Computed values

| compound | system | method | result |
|---|---|---|---|
| first Ge-O hydrolysis transition state (GeO2 cluster model GeCl(OH)2-OGeH3, aqueous) | 3 further explicit waters, in pure water, associative path; at this point: Ge-O forms | B3LYP-D4/C-PCM | Ge–O(leaving group) distance 1.771 Å; magnitude of the imaginary vibrational frequency 70 1/cm; Ge-O distance (forming bond) 2.417 Å; angle θ between the incipient bond and the bond to the leaving group (LG) 82 degrees |
| first intermediate in the aqueous cleavage of the Ge-O bond of Ge(OH)3-OH by H3PO4 | 3 further explicit waters, etchant at 1 mol/L, associative path; at this point: adduct | B3LYP-D4/C-PCM | Ge–O(leaving group) distance 1.828 Å |
| gaseous Ge(OEt)3 | name: triethoxogermanium | ωB97X-D3(BJ) | distance between the central Ge atom and a coordinating O atom 1.779 Å; angle subtended at Ge by two O atoms 107 degrees |
| gaseous Ge(OEt)4 | - | PBE0-D3(BJ) | interatomic distance between the central germanium atom and the oxygen atom of the ligand 1.752 Å; IAO net atomic charge on the central germanium atom 1.63 e; atoms-in-molecules (AIM) charge of the central Ge atom 2.48 e |
| the first intermediate in the aqueous cleavage of the Ge-O bond of Ge(OH)3-OGeH3 (a cluster model of GeO2) by HF | 3 further explicit waters, etchant at 1 mol/L, associative path; at this point: adduct | B3LYP-D4/C-PCM | Ge–O(leaving group) distance 1.868 Å; Ge–F bond distance (new bond) 1.892 Å; angle θ between the newly formed bond and the bond to the leaving group (LG) 179 degrees |
| intermediate in the aqueous cleavage of the Ge-O bond of Ge(GeH3)3-OH (a cluster model of germanium) by H2O2 (keeping its O-O bond) | 3 further explicit waters, etchant at 1 mol/L, associative path; at this point: adduct | B3LYP-D4/C-PCM | Ge–O(leaving group) distance 2.028 Å |
| second transition state in the aqueous cleavage of the Ge-O bond of GeCl2(OH)-OGeH3 (a cluster model of GeO2) by acid hydrolysis with H3O⁺ | 3 further explicit waters, etchant at 1 mol/L, associative path; at this point: H transfer | B3LYP-D4/C-PCM | Ge–O(leaving group) distance 1.833 Å; magnitude of the imaginary vibrational frequency 290 1/cm |
| second transition state in the aqueous cleavage of the Ge-O bond of Ge(OH)2F-OGe(OH)3 (a cluster model of GeO2) by acid hydrolysis with H3O⁺ | 3 further explicit waters, etchant at 1 mol/L, associative path; at this point: H transfer | B3LYP-D4/C-PCM | Ge–O(leaving group) distance 1.790 Å; magnitude of the imaginary vibrational frequency 532 1/cm |